{"formula": "(V_O + F) near the interface of amorphous SiO2 with overlying monoclinic HfO2(001)", "case": "within monoclinic HfO2, 0.8 Å away from interface no. 2", "xc": "HSE06", "remark": "one site in one model; a lower state of another sort isn't counted; not checked against measurements", "binding energy (positive if bound) relative to interstitial F 3.4 Å into the monoclinic HfO2 (Fermi level at the VBM of monoclinic HfO2) [eV]": 4.15, "binding energy (positive if bound) relative to interstitial F 3.4 Å into the monoclinic HfO2 (Fermi level at mid-gap of monoclinic HfO2) [eV]": 4.15}